{"compound": "LuKO₂", "space_group": "No. 166", "method": "DFT-r2SCAN", "high-frequency dielectric constant": 3.43, "frequency of the lowest Γ-point optical mode [cm^-1]": 104, "highest Γ-point phonon frequency including LO–TO splitting [cm^-1]": 523}